{"compound": "Ta2Si", "space_group": "I4/mcm", "system": "free-standing (101) slab, 1.76 nm thick,, 27 atomic planes, Ta termination top and bottom, bulk-truncated d12(Ta–Si) = 0.34 Å, 300 K, I ∥ [1-1-1]", "method": "r²SCAN", "remark": "not checked against measurements", "ballistic conductance per unit width for a Fermi level shift of -0.2 eV [G₀/nm]": 5.79, "ballistic conductance per unit width for a Fermi level shift of -0.1 eV [G₀/nm]": 5.26, "ballistic conductance per unit width for a Fermi level shift of +0.1 eV [G₀/nm]": 5.37, "ballistic conductance per unit width for a Fermi level shift of +0.2 eV [G₀/nm]": 6.59}
{"compound": "IrAl3", "space_group": "P6_3/mmc", "system": "free-standing (11-20) slab, 1.49 nm thick,, 7-monolayer film, J ∥ [0001], 300 K", "method": "r²SCAN", "remark": "not checked against measurements", "ballistic conductance per unit width for a Fermi level shift of -0.2 eV [G₀/nm]": 4.13, "ballistic conductance per unit width for a Fermi level shift of -0.1 eV [G₀/nm]": 4.11, "ballistic conductance per unit width for a Fermi level shift of +0.1 eV [G₀/nm]": 3.98, "ballistic conductance per unit width for a Fermi level shift of +0.2 eV [G₀/nm]": 3.74}
{"compound": "Os2Al3", "space_group": "I4/mmm", "system": "free-standing 2.83 nm thick (001) film, 20 atomic layers, both faces Al-terminated and cut 1.26 Å above the next Os layer, 300 K, current along [010]", "method": "RPBE on rescaled r²SCAN geometries", "remark": "not checked against measurements", "ballistic conductance per unit width for a Fermi level shift of -0.2 eV [G₀/nm]": 27.3, "ballistic conductance per unit width for a Fermi level shift of -0.1 eV [G₀/nm]": 22.3, "ballistic conductance per unit width for a Fermi level shift of +0.1 eV [G₀/nm]": 17.1, "ballistic conductance per unit width for a Fermi level shift of +0.2 eV [G₀/nm]": 15.2}
{"compound": "AlOs", "space_group": "Pm-3m", "system": "free-standing (100) slab, 1.95 nm thick,, 13 atomic layers thick, Al-terminated top and bottom, current in the [011] direction at 300 K", "method": "PBEsol + non-self-consistent spin-orbit coupling on rescaled r²SCAN geometries", "remark": "not checked against measurements", "ballistic conductance per unit width G/W [G₀/nm]": 24.2, "G_ballistic/A [×10¹⁵ S/m²]": 0.962, "ballistic conductance per unit area normalised by its bulk value": 0.769, "conductivity normalised by its bulk value at the same constant τ": 0.722}
{"compound": "IrSi", "space_group": "Pnma", "system": "free-standing (001) slab, 1.26 nm thick,, 16 atomic planes, Si termination top and bottom, bulk-truncated d12(Si–Ir) = 0.89 Å, 300 K, I ∥ [100]", "method": "PBEsol on rescaled r²SCAN geometries", "remark": "not checked against measurements", "ballistic conductance per unit width for a Fermi level shift of -0.2 eV [G₀/nm]": 3.96, "ballistic conductance per unit width for a Fermi level shift of -0.1 eV [G₀/nm]": 3.54, "ballistic conductance per unit width for a Fermi level shift of +0.1 eV [G₀/nm]": 3.30, "ballistic conductance per unit width for a Fermi level shift of +0.2 eV [G₀/nm]": 3.38}
{"compound": "NbAs", "space_group": "I4_1md", "system": "free-standing (100) slab, 0.69 nm thick,, 4 atomic layers thick, top surface covered by an ordered nitrogen overlayer at 2.4 atoms nm⁻², T = 300 K, current ∥ [001]", "method": "RPBE on rescaled r²SCAN geometries", "remark": "not checked against measurements; functionals differ widely on its moments", "ballistic conductance per unit width G/W [G₀/nm]": 0.810, "G_ballistic/A [×10¹⁵ S/m²]": 0.0898, "ballistic conductance per unit area normalised by its bulk value": 4.05, "conductivity normalised by its bulk value at the same constant τ": 1.16, "majority-spin fraction of the ballistic conductance [%]": 56, "ballistic conductance ratio G/G_clean (same crystallographic direction)": 0.377}
{"compound": "TaAs", "space_group": "I4_1md", "system": "free-standing (001) slab, 2.34 nm thick,, 16 atomic layers thick, inequivalent surfaces, Ta termination on top, T = 300 K, current ∥ the more conductive in-plane ⟨100⟩ axis", "method": "r²SCAN", "remark": "not checked against measurements; a lower magnetic state may have been missed; the relaxation wasn't fully converged; magnetic here, unlike the bulk, perhaps spuriously", "ballistic conductance per unit width for a Fermi level shift of -0.2 eV [G₀/nm]": 8.87, "ballistic conductance per unit width for a Fermi level shift of -0.1 eV [G₀/nm]": 7.47, "ballistic conductance per unit width for a Fermi level shift of +0.1 eV [G₀/nm]": 5.27, "ballistic conductance per unit width for a Fermi level shift of +0.2 eV [G₀/nm]": 4.92}
{"compound": "MoSi2", "space_group": "I4/mmm", "system": "free-standing (110) slab, 2.94 nm thick,, 13 atomic layers thick, top surface covered by an ordered oxygen overlayer at 5.6 atoms nm⁻², T = 300 K, current ∥ [1-10]", "method": "r²SCAN", "remark": "not checked against measurements", "ballistic conductance per unit width G/W [G₀/nm]": 6.97, "G_ballistic/A [×10¹⁵ S/m²]": 0.183, "ballistic conductance per unit area normalised by its bulk value": 1.63, "conductivity normalised by its bulk value at the same constant τ": 1.03, "ballistic conductance ratio G/G_clean (same crystallographic direction)": 0.866}